Simulation summary

1. initially bare Cu(111), then modified (added Cl: 6.1 per nm²), recoil ejection of CuCl from the surface, kick along the outward normal to the group CuCl as a whole with ligands that it shared with its neighbours, which has 9 Cu-Cu and 2 Cl-Cu bonds to the surface and whose Cu lies 1.86 Å below the highest atom, 0.66 nm² cell at 0 K, one trajectory after a recoil of 6.766 eV: r2SCAN molecular dynamics restoring force on the CuCl group at t = 15.18 fs 1.63 eV/Å, restoring force on the CuCl group at t = 30.37 fs 1.58 eV/Å, restoring force on the CuCl group at t = 45.85 fs 1.60 eV/Å, restoring force on the CuCl group at t = 62.72 fs 1.18 eV/Å, restoring force on the CuCl group at t = 81.31 fs 1.09 eV/Å, restoring force on the CuCl group at t = 103.49 fs 0.90 eV/Å